Simulation summary

Within r2SCAN+rVV10, the reaction Zn(C2H5)2(g) → ZnC2H5* + C2H5* (dissociative adsorption; ZnC2H5 goes to the As atom and C2H5 to the In atom) at a threefold atom at the trench's edge and the dimer atom that it bears (bare In and bare As) on clean β2(2×4) reconstruction of InAs(001) (surface cell area 2.96 nm²) is found to have a TS distance between the Zn and As atoms that become bonded of 2.51 angstrom, a TS distance between the C and In atoms that become bonded of 2.40 angstrom, a TS bond length of the Zn–C bond that is cleaved of 2.22 angstrom and a lower bound on the TS imaginary frequency of 32 1/cm.